Simulation summary

Q: What does DFT (LDA) give for TiSiC2 (space group P3m1) (remark: doubtful: it includes the strain energy of another functional's geometry)?
A: The heat of formation is -0.08 eV/atom.

Q: What does DFT-PBE give for Zn2SSe (space group P3m1) (P3m1 order with 38% unlike pairs) (remark: doubtful: it includes the strain energy of another functional's geometry)?
A: The heat of formation is -0.74 eV/atom.

Task: estimate the DFT-PBEsol result for MnP4 (space group I4/mmm) (initial space group: Immm) (remark: not the ground state).
Answer: heat of formation 0.10 eV/atom

Q: What does revPBE give for LiAgIn2 (space group F-43m)?
A: The heat of formation is -0.11 eV/atom.